{"formula": "reaction Hf(CH3O)(MeCp)2(CH3)(NH)* + H* → Hf(CH3O)(MeCp)2(NH)* + CH4* on Hf/N-terminated HfN(100)", "xc": "rev-vdW-DF2", "remark": "a much lower path may exist", "r(Hf···C) of the scissile bond in the transition structure [Å]": 2.81, "length of the forming C-H bond in the transition state [Å]": 1.53, "magnitude of the TS imaginary frequency with the slab atoms held fixed [cm⁻¹]": 1370, "net adsorbate charge at the transition state from Bader analysis [e]": -1.21, "ZPE correction to the forward barrier [eV]": -0.05}